| crystal | theory | remark | ΔE of reaction with adsorbates at infinite separation [eV] |
|---|---|---|---|
| W(CH3)2(a) → W(CH2)(CH3)(a) + H(a) on the W(110) facet | rev-vdW-DF2 | this method puts whole depositions too far uphill | -0.20 |